First-principles data

With r2SCAN+rVV10, we obtain for rhombohedral RbKHg2Br6 [#146] a bromine 4p occupation number per atom of 5.6 and a bromine 4p band centre (filled states only, valence band top at zero) of -1.70 eV.

Calculations on tetragonal YTa2Fe3 [#123] with DFT (r2SCAN) yield a maximum ρλ over the transport axes of 30.5 ×10⁻¹⁶ Ω m² and a spin polarisation of the current of 17 %.

Calculations on orthorhombic Nb3WIr4 [#47] with DFT (r2SCAN) yield an average QTAIM atomic volume of Nb of 12.4 Å³, an average QTAIM atomic volume of W of 14.0 Å³ and an average QTAIM atomic volume of Ir of 18.4 Å³.

Calculations on monoclinic CsCr(AsO4)2 [#12] with r2SCAN+U yield a formation energy of -1.57 eV/atom.

With DFT (r2SCAN), we obtain for orthorhombic Ti4Nb4Ru [#69] a spectral extent of optical hyperbolicity of 0.00 eV and an absorptive part ε_2 of the interband dielectric function averaged from 800 to 2500 nm of 62.

With DFT (r2SCAN), we obtain for TlSr2RuO6 [C2/m] an E_above_hull of 16 meV/atom, an atomisation energy per atom of 4.82 eV/atom, a density ρ of 7.02 g/cc and a SOC-corrected formation energy of -1.910 eV/atom.

With hybrid DFT (HSE06), we obtain for YCuMgTe3 [P21/m] a calculated smallest direct gap of 1.12 eV, a calculated E_gap with SO coupling of 0.88 eV and a calculated smallest direct gap including spin–orbit coupling (SOC) of 1.04 eV.

Calculations on RbCuScBr6 [P1] with r2SCAN+rVV10 yield an electron effective mass along the b axis of 11 m_e.